formula	system	functional	remark	result
gas-phase reaction Hf(CH3)2Cp2 + SiCl(OSiH3)3 → Hf(CH3)2CpCl + Si(OSiH3)3(cyclo[CHCHCHCHCH])	second reactant: a molecular model of a chloride; surface modeled: silica	r2SCAN-D4//ωB97X-D3(BJ)	not checked against measurements	relative enthalpy ΔH of the singlet TS in step 1 of 2 at 298 K (separated reactants as zero) 145.6 kJ mol⁻¹
sphalerite-structure AlN:Dy (25 at.% of cations)	σ = 0, single SQS configuration, Al$_{36}$Dy$_{12}$N$_{48}$	r²SCAN	not checked against measurements	total energy relative to the wurtzite structure 110.2 meV per formula unit
parallel bilayer ZnI$_2$ (CdI$_2$ prototype) in the eclipsed AA stacking AbC AbC	stacking notation starts at the bottom, capitals mark anions	r2SCAN+rVV10	not checked against measurements	computed E$_{gap}$ 2.3 eV
amorphous In-Zn-O with In:Zn = 1:3	O atom (bonded to 4 Zn; 2.70 Å from the defect) at interstitial H (charge +1; as a hydroxyl; nearest metals Zn at 2.4 Å, Zn at 2.5 Å, Zn at 2.7 Å, In at 2.8 Å and Zn at 3.0 Å)	HSE06 on r2SCAN geometries	such values missed their lab check; a learned potential made the glass; the sign means little, as η is near 1	¹⁷O C_Q -1.46 MHz